Within r²SCAN, wurtzite GaN co-doped with Ca (33.3% of cation sites) and Ta (16.7% of cation sites) (stress-free, one quasi-random Ga24Ca16Ta8N48 cell, single domain) (remark: the same calculation in r2SCAN+rVV10 missed its lab check; uncertain, as one strain is very soft; functionals disagree widely) is found to have a piezoelectric strain constant d33 of 14.8 pm/V.